GGA-PBEsol gives Ba2SrBr6 (P-62m) a K0 of 34 GPa.
MACE-MPA-0 (machine-learned potential) gives CsRbMg2Bi2 (P4mm) a volume per atom of 38 Å³ per atom.
MACE-MPA-0 (machine-learned potential) predicts that CaMg2P2O8 (P-3) has an elastic stiffness c44 of 26.48 GPa, a Poisson's ratio νH in the Hill approximation of 0.326, a vL (polycrystal) of 6.836 km s⁻¹, an isotropic aggregate VS of 3.475 km s⁻¹ and a Debye temperature from elastic wave velocities of 483.0 K.
r²SCAN gives Hf3VC4 (I4/mmm) (in the unit cell of Hf3TaC4) a density of states within about 0.2 eV of the Fermi energy of 0.350 states/eV per atom.
HSE06 predicts that LuTi2Al2Ga2 (Imm2) has an E_f of -0.5 eV/atom.
PET-MAD-S 1.6 (machine-learned potential) predicts that Hf3Si5C8 (P3m1) (remark: without LO-TO splitting) has a highest optical phonon frequency at Γ of 914 1/cm.
r²SCAN+rVV10 gives MgVI4 (R-3m) (+3.6% strain along [11-20], no Poisson relaxation) a highest spin moment of any atom of 2.829 μB.
SevenNet-0 (machine-learned potential) gives Ca3ZnAl3In2 (P-62m) a volume per atom of 24 Å³ per atom.
DD-PBE0 predicts that Rb2KTeH (P4/mmm) (under uniaxial strain of +1% in the [100] direction) has a calculated energy gap of 4.1 eV.
HSE06 predicts that SiSn (P63mc) ((0001)-plane biaxial strain: -1%) has a calculated energy gap of 1.0 eV.
GGA-PBEsol gives LaHg3Al (I4mm) ((001)-plane biaxial strain: +1%) a density of states within about 0.2 eV of the Fermi energy of 0.425 states/eV per atom, a strain-induced change in total energy of 1.205 meV/atom and an average in-plane normal stress (+ tensile, − compressive) of 0.838 GPa.
GGA-PBEsol gives Na2Mg2Si2O7 (P-31m) (remark: without LO-TO splitting) a highest optical phonon frequency at Γ of 1086 1/cm.
r²SCAN gives Lu2AsBi (R-3m) ((0001)-plane biaxial strain: +1.2%) a density of states within about 0.2 eV of the Fermi energy of 0.129 states/eV per atom, a strain-induced change in total energy of 2.985 meV/atom and an average in-plane normal stress (+ tensile, − compressive) of 1.506 GPa.
r²SCAN gives IrPt (I41/amd) a density of states within about 0.2 eV of the Fermi energy of 1.093 states/eV per atom, an average band velocity magnitude at EF of 4.613 10⁵ m/s, a polarization-averaged intraband plasma energy of 7.318 eV, a Drude plasma frequency for light polarized in the basal plane of 8.092 eV, a ħω_p,c of 5.449 eV and a direction-averaged ρλ of 5.626 10⁻¹⁶ Ω m².
r²SCAN predicts that body-centered cubic Ta ([110]–[001] shear strain: +2.25%) has an electrical resistivity at 300 K of 15 micro-ohm cm. In the lab, unstrained Ta (bcc, Im-3m) shows a resistivity of 12.4 μΩ cm (293 K).
GGA-PBEsol predicts that CaYCdAg (F-43m) has an E_f of -0.3 eV/atom.
r²SCAN predicts that Rh3Pt (I4/mmm) has a volume per atom of 14 Å³ per atom.
HISS gives CdHgS2 (R3m) (pressure: 3 GPa) (remark: without LO-TO splitting) a highest optical phonon frequency at Γ of 325 1/cm.
r²SCAN gives YCuZnAl (R3m) (in the unit cell of CaCuZnAl) an electrical resistivity at 300 K of 26 micro-ohm cm.
PET-MAD-S 1.6 (machine-learned potential) predicts that K2CN2 (C2/m) has an E_f of -0.6 eV/atom.
HSE06 gives Cu4SnSb (P4/mmm) an E_f of 0.1 eV/atom.
r²SCAN gives SrAu2P (I-4m2) a density of states within about 0.2 eV of the Fermi energy of 0.461 states/eV per atom, an average band velocity magnitude at EF of 4.129 10⁵ m/s, a polarization-averaged intraband plasma energy of 3.321 eV, a Drude plasma frequency for light polarized in the basal plane of 2.812 eV, a ħω_p,c of 4.156 eV and a direction-averaged ρλ of 20.45 10⁻¹⁶ Ω m².
HSE06 gives HfZrPt2Ga4 (Amm2) (remark: without LO-TO splitting) a highest optical phonon frequency at Γ of 255 1/cm.
GGA-PBEsol predicts that HAlSe2 (Cm) has a volume per atom of 19 Å³ per atom.